DFT results

In9MgY2 (P4/mmm, tetragonal) | r2SCAN meta-GGA | mean Bader basin volume (Y): 17.4 Å³ | mean Bader basin volume (Mg): 7.8 Å³ | mean Bader basin volume (In): 27.9 Å³
PbCrIO6 (P312) | HSE06 hybrid DFT | computed band gap: 3.35 eV
O6Ra2ReZn (Fm-3m, cubic) | r2SCAN meta-GGA | reflectance (450 nm): 22 % | reflectance (550 nm): 17 % | reflectance (633 nm): 15 % | reflectance (650 nm): 15 %
C22H10F8 (P21/c, monoclinic) | r²SCAN+rVV10 | formation energy: -0.37 eV per atom
Cr2O7Zn2 (Cm, monoclinic) | r²SCAN+U | electron mass (at 8° from [10−1]): 2.8 m_e | electron mass (at 7° from [101]): 6.1 m_e | electron mass (along b): 15 m_e
Au5Cu2Zn5 (C2/m, monoclinic) | r2SCAN meta-GGA | states at the Fermi level: 0.24 per eV per atom
BaGaZn (Imm2, orthorhombic) | r2SCAN meta-GGA | nearest neighbours (Zn–Ga): 2.76 Å | nearest neighbours (Ba–Ga): 3.30 Å
Ba2AuIn3 (Cm) | r2SCAN meta-GGA | electrons per atom (filled shells, Ba 5p): 5.9 | band centre from the Fermi level (filled shells, Ba 5p): -13.99 eV | electrons per atom (filled shells, Au 5d): 9.7 | band centre from the Fermi level (filled shells, Au 5d): -4.27 eV | electrons per atom (filled shells, In 5s): 1.4 | band centre from the Fermi level (filled shells, In 5s): -5.37 eV
Tl2CO3 (C2/m) | GW (G0W0 from r²SCAN) | computed band gap: 4.46 eV
Ag2Mg3Pt (P-3m1, trigonal) | r2SCAN meta-GGA | mean Bader charge (Mg): 1.59 e | mean Bader charge (Pt): -2.35 e | mean Bader charge (Ag): -1.20 e
TiW (Amm2, orthorhombic) | r2SCAN meta-GGA | reflectance (450 nm): 49 % | reflectance (550 nm): 50 % | reflectance (633 nm): 55 % | reflectance (650 nm): 57 %
S5Ti (Cmcm, orthorhombic) | r²SCAN+rVV10 | mean Bader basin volume (Ti): 8.5 Å³ | mean Bader basin volume (S): 22.5 Å³
Mg12Nd (I4/mmm, tetragonal) | r2SCAN meta-GGA | shear modulus: 31.6 GPa | Young's modulus: 75.3 GPa | Poisson ratio: 0.19 | density: 2.33 g/cm³ | hydrostatic bulk modulus: 40.8 GPa | universal anisotropy index: 0.16
C15 Laves phase BaPd2 | r2SCAN meta-GGA | formation energy: -0.65 eV per atom
Cu3FrSSe (P3m1, trigonal) | r²SCAN+rVV10 | field gradient Vzz (Fr): -0.98 ×10²¹ V/m² | field gradient's asymmetry (Fr): 0.00 | field gradient Vzz (Cu): -7.87 ×10²¹ V/m² | field gradient's asymmetry (Cu): 0.02 | quadrupole coupling size (Cu): 41.9 MHz | highest NQR line (Cu): 20.9 MHz
Zr5Ge2Si2 (Cmce) | r2SCAN meta-GGA | volume: 19.3 Å³ per atom